Calculated properties

[PBE] Au2AgIn (space group P-6m2) (remark: doubtful: it includes the strain energy of another functional's geometry): formation energy = -0.05 eV atom⁻¹
[PET-OMat-S (machine-learned potential)] trigonal AuCdSn₂ (space group P3̄m1): formation energy = -0.10 eV atom⁻¹